Simulation summary

| Formula | Symmetry | Method | Remark | Result |
|---|---|---|---|---|
| orthorhombic Nb1 Rh2 W3 | Fmm2 | PET-MAD-S 1.6 (machine-learned potential) | - | average volume per atom 16.1 Å³ per atom |
| TaV3Ga2C2 | P3m1 | DFT (PBEsol) | without LO-TO splitting | highest-frequency Γ mode without LO–TO splitting 710 1/cm |